Calculated properties

According to r2SCAN, Cr1 Si1 Ta1 (P-62m) has a shear modulus of 137 GPa, a Young's modulus of 345 GPa, a Poisson ratio of 0.26, a density of 10.5 g/cm³, a hydrostatic bulk modulus of 240 GPa and a universal anisotropy index of 0.32. According to HSE06, F6 K1 Mg1 Rb2 (I4/m) has a calculated band gap of 0.4 eV. At the r2SCAN+rVV10 level, Cu2 Sc1 Te3 (P2$_1$/m) shows a mean Bader basin volume (Cu) of 14.6 Å³, a mean Bader basin volume (Sc) of 11.4 Å³ and a mean Bader basin volume (Te) of 37.2 Å³. According to r2SCAN, WCo2 (P63/mmc) has a magnetic moment of 1.2 μB/atom. At the HSE06 level, Cs2RbV3F12 (P-1) shows a calculated band gap of 3.3 eV. According to r2SCAN, Au6 Mg1 Zn6 (P6/mmm) has a calculated band gap of 0.0 eV. According to r2SCAN+rVV10 shifted to the HSE06 gap, Ac2 Se2 Te1 (P-3m1) has a refractive index at long wavelengths of 2.52, an electronic permittivity of 6.35, a refractive index at 589 nm of 2.70, a birefringence at long wavelengths of 0.035, a birefringence at 589 nm of 0.041 and a Abbe number of 11. According to r2SCAN+rVV10, Cu2 In2 S1 Te3 (C2) has a mean Bader basin volume (Cu) of 16.3 Å³, a mean Bader basin volume (In) of 23.0 Å³, a mean Bader basin volume (Te) of 37.8 Å³ and a mean Bader basin volume (S) of 26.8 Å³. According to r2SCAN, La1 Ni1 Si1 (I4$_1$md) has a formation energy of -0.7 eV/atom. According to r2SCAN + spin-orbit coupling, C$_{10}$H$_2$Ag$_4$O$_8$ (P2$_1$/c) has a valence spin splitting of 0.00 meV, a valence spin splitting coefficient α of 0.00 eV Å, a conduction spin splitting of 0.00 meV and a conduction spin splitting coefficient α of 0.00 eV Å. According to r2SCAN+rVV10, Cd1 Ga1 Sb1 Te1 (R3m) has a band centre from the valence band top (filled shells, Sb 5s) of -9.27 eV, an electrons per atom (filled shells, Sb 5p) of 3.6, a band centre from the valence band top (filled shells, Sb 5p) of -2.42 eV, an electrons per atom (filled shells, Te 5s) of 1.8, a band centre from the valence band top (filled shells, Te 5s) of -11.33 eV and an electrons per atom (filled shells, Te 5p) of 4.8. According to r2SCAN, BaSrNi4Sn2 (P-6m2) has a plasma frequency of 4.63 eV, a rms Fermi velocity of 5.37 ×10⁵ m/s, a resistivity times mean free path of 13.2 ×10⁻¹⁶ Ω m², a lowest plasma frequency of 1.08 eV, a highest plasma frequency of 5.62 eV and a resistivity times mean free path along best axis of 9.05 ×10⁻¹⁶ Ω m².